crystal, theory, minimum Mg-Mg separation [Å], closest Mg-O distance [Å], minimum O-O separation [Å]
Σ = 3 [1-10] (441)//(225) asymmetrical tilt boundary in NaCl-type MgO, r²SCAN, 2.54, 1.87, 2.71